Calculated properties

## Sc<sub>4</sub>B (#166)
r2SCAN results
remark: the magnetic order is undecided
net magnetic moment: 0.0 μB/atom

## Cu2ZrRuO6 (P1)
r2SCAN results
theoretical least direct gap: 0.52 eV